BaAl5 [P6/mmm, #191] was studied in PBEsol with the coupling to phonons, where its Sommerfeld coefficient equals 8.28 mJ/(mol K²).
Re2C [P63/mmc, #194] was studied in DFT-PBEsol, where its net magnetization equals 0.0 Bohr magnetons per atom.
MgGa2N2 [R-3m] was studied in DFT-HSE06, where its calculated band gap equals 2.4 eV.
Within PBEsol, Reuss's bound at 300 K, NaDyPb2 [P4/mmm, #123] is found to have a PBEsol-calculated K_Reuss at 300 K of 32 GPa.